- amorphous 54.5HfO₂–40.8ZrO₂–4.7La₂O₃ (mol%): r2SCAN+rVV10 (remark: a learned potential made the glass) density 7.604 g/cm³, Young's modulus 135 GPa, mean coordination of the cations 6.57, mean bond length 2.160 Å, formation energy -3.70 eV/atom